First-principles data

Crystal; Symmetry; Functional; Debye temperature from elastic wave velocities [K]
cubic Ga1 Pt1 Si1; F-43m; GGA-PBEsol; 206.4
tetragonal Br2 Cd2 Cl4 Cs1 K1; I4/mmm; PET-OMat-S (machine-learned potential); 183.8
cubic Au1 Ge1 La2; Fm-3m; GGA-PBEsol; 140.8
tetragonal Ga1 Li1 O4 Zn2; I-42m; GGA-PBEsol; 435.1
rhombohedral Ge5 S1 Se3 Te1; R3m; GGA-PBEsol; 280.3
rhombohedral B1 Cl1 La2; R-3m; HSE; 251.0
Li3AgCl4; R3m; GGA-PBEsol; 185.0
monoclinic Cs1 I4 K2 Tl1; P2/m; HISS; 108.3